Simulation summary

crystal, theory, distance between the newly bonded W and P atoms in the first product [angstrom], Mayer bond order of the new W-P bond in the first product, q_Hirshfeld(W) in product 1 [e], new H–F bond length in the second product [angstrom], BO_Mayer(H–F) of the new bond in product 2
protonolysis reaction WOF4(g) + PH3(g) → WO(PH2)F3(g) + HF(g), ωB97X-D3(BJ), 2.47, 1.06, 0.85, 0.93, 0.97